Calculated properties

Within r²SCAN-D4//ωB97X-D3(BJ), the gas-phase dissociative ionization e⁻ + nOctSH → CH2CH2CH2CH2CH2CH2SH + C2H5⁺ + 2 e⁻ (parent molecule: 1-octanethiol) (remark: not checked against measurements) is found to have a reaction threshold energy from thermochemistry at 0 K of 11.61 eV.